Calculated properties

With DD-r2SCANH+SOC, we obtain for potassium bismuth double tungstate in I$\bar{4}$ (fixed AgBiW$_2$O$_8$ cell) a computed E$_g$^dir of 4.843 eV.
Calculations on Al$_2$TeSe$_4$ in I4/m ((001) in-plane biaxial strain of +2%) with DFT-HSE06 yield a computed E$_g$^dir of 2.634 eV.